First-principles data

Li8TiAl7Si8 (lithium titanium aluminum silicide) [#216] was studied in r2SCAN meta-GGA, where its enthalpy of formation equals -0.2 eV/atom.

Within r²SCAN+U, CaBiFeO4 (calcium bismuth iron oxide) [#62] is found to have an enthalpy of formation of -2.0 eV/atom.

Within PBEsol+DMFT at 600 K with a fixed double counting, paramagnetic, NbFeB (niobium iron boride) [#189] is found to have a charge gap of the paramagnetic DMFT solution of 0.0 eV, an effective mass enhancement from dynamical mean-field theory of 1.63, a γ per formula unit (DMFT) of 7.1 mJ/(mol K²), a largest DMFT instantaneous on-site magnetic moment (z component) of 1.81 μ_B and a largest PM-state long-lived site magnetic moment along one axis calculated with DMFT of 0.51 μ_B.

MgBe6C2N2 [#160] was studied in r2SCAN meta-GGA, where its magnetic moment per atom equals 0.0 Bohr magnetons per atom.

RaAgSb (radium silver antimonide) [#194] was studied in r²SCAN+rVV10, where its shear modulus of elasticity equals 28 GPa and its elastic modulus (E) equals 69 GPa.

Within r2SCAN meta-GGA, AcMnN2 (actinium manganese nitride) [#122] is found to have a volume of 15 Å³/atom.

Within r2SCAN meta-GGA, ZnAl3O5 (zinc aluminum oxide) [#12] is found to have a magnetic moment per atom of 0.0 Bohr magnetons per atom.

Within r2SCAN meta-GGA, Mg2Al4ZrSiN8 [#1] is found to have an enthalpy of formation of -1.5 eV/atom.

Within r2SCAN meta-GGA, Rh2GaB (rhodium gallium boride) [#164] is found to have a bulk modulus K of 193 GPa.

Within r2SCAN meta-GGA, BaMn2Ge4As3 [#38] (remark: the magnetic order is undecided) is found to have a magnetic moment per atom of 0.1 Bohr magnetons per atom.

the Ca-Sc compound Ca3Sc [#129] was studied in r2SCAN meta-GGA, where its maximum local moment m_max equals 0.07 μ_B, its saturation magnetisation μ_0M_s equals 0.01 T and its absolute value of the spin polarization at EF equals 3 %.

Within r2SCAN meta-GGA, thorium monocarbide [#63] is found to have a mass density of 10.34 g/cm3, an energy above the convex hull of competing phases of 198 meV per atom, an E_coh of 6.99 eV/atom and a density of states at the Fermi level of 0.24 per eV per atom. In the lab, ThC (Fm-3m) shows a density of 10.64 g/cm³ (X-ray density) and a cohesive energy of 1435 kJ/mol (heats of formation).